formula	space group	method	cell volume per atom [Å^3/atom]
Mg4S2SeTe	P3m1	GGA-PBEsol	25.8